First-principles data

At the r²SCAN level, tetragonal ThFeAsN [P4/nmm] shows a nearest neighbours (Th–N) of 2.34 Å and a nearest neighbours (Fe–As) of 2.45 Å.
According to r2SCAN+U, triclinic Na₂Co(SeO₄)₂·2H₂O [P1̄] has a nearest neighbours (H–O) of 0.98 Å, a nearest neighbours (Se–O) of 1.63 Å, a nearest neighbours (Co–O) of 2.04 Å and a nearest neighbours (Na–O) of 2.36 Å.
According to r²SCAN, cubic antiperovskite Ca₃GeO [Pm3̄m] has a nearest neighbours (Ca–O) of 2.35 Å and a nearest neighbours (Ca–Ge) of 3.33 Å.
According to r2SCAN+rVV10, Sr5Sn2As6 [Pbam] has a nearest neighbours (Sn–As) of 2.60 Å and a nearest neighbours (Sr–As) of 3.10 Å.
According to r2SCAN+rVV10, rhombohedral Tb₇RhBr₁₂ [R3̄] has a nearest neighbours (Tb–Rh) of 2.65 Å and a nearest neighbours (Tb–Br) of 2.83 Å.
According to r²SCAN, tetragonal Cu₂AlBSe₄ [I4̄] has a nearest neighbours (B–Se) of 2.09 Å, a nearest neighbours (Cu–Se) of 2.38 Å and a nearest neighbours (Al–Se) of 2.40 Å.
According to r2SCAN+rVV10, monoclinic BaSrTiS₄ [P2₁/m] has a nearest neighbours (Ti–S) of 2.23 Å, a nearest neighbours (Sr–S) of 3.02 Å and a nearest neighbours (Ba–S) of 3.15 Å.
At the r²SCAN level, cubic Mg₄P₆N₁₂Se [I4̄3m] shows a nearest neighbours (P–N) of 1.63 Å, a nearest neighbours (Mg–N) of 2.06 Å and a nearest neighbours (Mg–Se) of 2.55 Å.
At the r2SCAN+rVV10 level, orthorhombic SiP₂ [Pbam] shows a nearest neighbours (Si–P) of 2.24 Å and a nearest neighbours (P–P) of 2.26 Å.
At the r²SCAN level, Dy2Cr2C3 [C2/m] shows a nearest neighbours (Cr–C) of 1.88 Å and a nearest neighbours (Dy–C) of 2.46 Å.
According to r²SCAN, delafossite YbAgO₂ has a nearest neighbours (Ag–O) of 2.06 Å and a nearest neighbours (Yb–O) of 2.23 Å.
At the r²SCAN level, triclinic ZnAl₂Se₃S [P1] shows a nearest neighbours (Al–S) of 2.27 Å, a nearest neighbours (Zn–S) of 2.36 Å and a nearest neighbours (Al–Se) of 2.39 Å.